Task: estimate the DFT-PBEsol result for IrRhCoCu in P3m1 (spins up-up-down-down) (remark: doubtful).
Answer: energy referenced to the solution from a parallel initial spin alignment 194.7 meV per Co atom